Calculated properties

Compound  Symmetry  System  Functional  Remark  Result
tetragonal bismuth oxyselenide(101) slab  No. 139  film thickness 7.4 Å  DFT-PBE  -  electron affinity 2.93 eV
orthorhombic As<sub>3</sub>Ga<sub>5</sub>P<sub>2</sub>(100) slab  No. 44  film thickness 3.9 Å  DFT (LDA)  doubtful: it includes the strain energy of another functional's geometry  surface energy 0.71 J/m²
cubic AlLuMgY(110) slab  No. 216  film thickness 5.1 Å  DFT-PBEsol  -  density of states within about 0.2 eV of the Fermi level 1.416 states/eV per atom
monoclinic O<sub>8</sub>SiSn<sub>3</sub>  No. 3  -  PBE+D3  doubtful: it includes the strain energy of another functional's geometry  formation energy -1.68 eV per atom